gaseous Al(NEtMe)3, name: tris(ethylmethylamido)aluminium by ωB97M-V//ωB97X-D3(BJ) -> vertical ionization energy 7.81 eV
hydroxylated monoclinic HfO2(-111), with 2.3 terminal OH and 2.3 bridging OH per nm², intact adsorbed NEt3, coverage 0.76 per nm² by r2SCAN on r2SCAN+rVV10 geometries -> adsorbate-induced vacuum level shift relative to the adsorbate-free surface -0.64 eV
reaction ScCp3* → ScCp2* + (Cp)* on Al/Sc-terminated Al3Sc(111) by harmonic transition-state theory on RPBE//rev-vdW-DF2 (remark: no saddle, as the path falls straight to the products) -> lg(k_fwd/s⁻¹) at 200 °C 9.0, lg(k_fwd/s⁻¹) at 300 °C 9.6, lg(k_fwd/s⁻¹) at 400 °C 9.9, log10 of the reverse rate coefficient in s⁻¹ per surface site at 300 °C, for unit coverages of the reacting species 6.9, log10 of the probability of reaction per surface impingement from the gas at 300 °C -6.6
amorphous indium gallium zinc oxide with an atomic ratio of In:Ga:Zn = 10:1:1, O atom (bonded to 3 In; 2.79 Å from the defect) at an O vacancy (charge +2; the missing O was bonded to 4 In; nearest metals In at 2.1 Å, In at 2.4 Å, In at 2.6 Å, In at 2.6 Å and Zn at 3.4 Å) by HSE06 on r2SCAN geometries (remark: such values missed their lab check; a learned potential made the glass) -> ¹⁷O NMR quadrupolar coupling parameter C_Q 4.64 MHz
lone Mo adatom on the Sn-alloyed W(110) surface, with Sn in 25% of top-layer sites by transition-state theory on RPBE with r2SCAN+rVV10's prefactor (remark: not checked against measurements; the added element's arrangement is assumed) -> k_hop per path along the easiest direction (T = 25 °C) 5.4e-18 s⁻¹, k_hop per path along the easiest direction (T = 100 °C) 5.4e-12 s⁻¹, k_hop per path along the easiest direction (T = 250 °C) 3.8e-05 s⁻¹, k_hop per path along the easiest direction (T = 400 °C) 0.23 s⁻¹
otherwise H-covered Si(001)-2×1, reaction Ge2H6(g) → GeH3* + GeH3* (dissociative adsorption) at neighbouring atoms of two dimers in one row (bare Ge and bare Ge), 2.36 nm² cell by transition-state theory on HSE06-D3(BJ)//r2SCAN+rVV10 (remark: r2SCAN+rVV10 missed its lab check on barriers) -> log₁₀ of the first-order rate constant for reaction from the adsorbed state, in s⁻¹, at 800 °C 9.3, log₁₀ of the first-order rate constant for reaction from the adsorbed state, in s⁻¹, at 1000 °C 9.8
NH2/NH-terminated β-Si3N4(0001) (6.0 and 6.0 nm⁻², respectively), etch step (*N)2(*NH)Si(NH2) + HF(g) → (*N)2SiF(NH2)···*NH2 (HF adding across the Si-N back bond (to *NH)), cell area 1.50 nm² by ωB97M-V//r2SCAN+rVV10 with a CCSD(T) cluster correction (remark: r2SCAN+rVV10 missed its lab check on barriers; a higher saddle may lie on the way; the saddle covers only part of the step) -> E_a from the adsorbed state 1.36 eV, transition-state energy vs. reactants at infinite separation 0.73 eV, reverse barrier 0.35 eV
Sn4As3 (R-3m) by r²SCAN (remark: without dispersion, so weakly bound layers or chains may lie too far apart) -> lattice parameter a (hexagonal setting) 4.111 Å, cell dimension c referred to hexagonal axes 36.438 Å
the reaction SiIN(CH3)2* → N(CH3)2* + SiI* on Si-terminated ZrSi2(021) (axes c < a < b) by harmonic transition-state theory on optB88-vdW//rev-vdW-DF2 (remark: the same calculation in rev-vdW-DF2 missed its lab check on barriers) -> lg(k_fwd/s⁻¹) at 200 °C 7.4, lg(k_fwd/s⁻¹) at 300 °C 8.1, lg(k_fwd/s⁻¹) at 400 °C 8.7, log10 of the reverse rate coefficient in s⁻¹ per surface site at 300 °C, for unit coverages of the reacting species 3.7
alpha-quartz silica (#154), beryllium at the silicon position (Be_{Si}), -1 charge state, S = 1/2, symmetry close to C1 by HSE -> net unpaired spin on all beryllium atoms combined -0.01 electrons, net unpaired spin on all oxygen atoms combined 1.00 electrons, net unpaired spin on all silicon atoms combined 0.01 electrons
bare Ru(0001) versus amorphous Ta2O5 with 4.7 OH per nm², initial uptake of tricarbonyl(trimethylenemethane)ruthenium after the inhibitor 3-hexyne (100 Pa; a full layer wherever it stays), precursor at 10 Pa by transition-state theory on r2SCAN+rVV10 (no better than guessing on published processes) (remark: this method missed its lab check on sticking probabilities; first steps on ideal surfaces, not a film's selectivity; one patch of a glass that a learned potential made; the limits are for a further step that takes 1 s or no time; the slab has a lower form; this approach missed its lab check on selectivity; uptake on Ru(0001) is rough; uptake on Ta2O5 may be too low) -> lower limit of log10 r_uptake(Ru(0001)) − log10 r_uptake(Ta2O5) at 150 °C -14.5, lower limit of log10 r_uptake(Ru(0001)) − log10 r_uptake(Ta2O5) at 250 °C -11.8, lower limit of log10 r_uptake(Ru(0001)) − log10 r_uptake(Ta2O5) at 350 °C -10.0, upper estimate of log10 of the uptake rate on Ru(0001) relative to Ta2O5 at 150 °C -13.3, upper estimate of log10 of the uptake rate on Ru(0001) relative to Ta2O5 at 250 °C -8.3, upper estimate of log10 of the uptake rate on Ru(0001) relative to Ta2O5 at 350 °C -5.6
tellurantimony (antimony telluride), iodine at the tellurium position (I_{Te}), substitutional on Wyckoff letter c (multiplicity 6), antimony coordination number 3, mean neighbour distance 3.00 Å by DD-RSH-CAM (remark: a further charge may be stable; this method missed its lab check) -> most positive stable charge state 1 e, q_min (lowest stable charge state) 0.00 e